Computed values

At the r²SCAN+rVV10 level, TlCuThSe3 (space group Cmcm, #63) shows a min. optical phonon freq. (Γ point) of 26 1/cm and a highest phonon frequency of 223 1/cm. According to r²SCAN+rVV10, for the best-conducting or the mean polarisation, InTaS2 (space group P63/mmc, #194) (remark: above a zero of ε1 at 1.52 eV that is too damped to count) has a first plasmon energy Ep (best-conducting or mean polarisation) of 20.11 eV. At the derived from strained cells' stresses (r²SCAN+rVV10) level, thallium indium selenide (space group P63/mmc, #194) (temperature: 600, carriers: electrons, doping: 19) shows a compressional wave speed cL of 3.3 km s⁻¹. At the DFT-PBEsol level, TaTc (space group Pm-3m, #221) shows a bulk resistivity at room temperature of 4 μΩ·cm.